Simulation summary

Ba5Nb4O15(0001) surface [P-3m1, no. 164] was studied in DFT (r2SCAN), where its E_vac − E_VBM equals 5.06 eV. Within r2SCAN+rVV10, BaAg2Sb2 [P4/nmm, no. 129] is found to have a compression modulus of 60 GPa.